DFT results

| compound | space group | case | theory | remark | highest zone-center phonon [cm⁻¹] |
|---|---|---|---|---|---|
| Sn2GeSi | P-4m2 | -1.5% biaxial strain in the (001) plane, other dimensions held | GFN1-xTB (tight binding) | without LO-TO splitting | 355 |